compound, space group, system, theory, atomic volume [Å³ per atom]
V4CN3, Cmmm, -, PBEsol, 8.5
TaNb4N5, "Amm2, No. 38", under biaxial strain of -1.6% in the (001) plane, r²SCAN, 10.6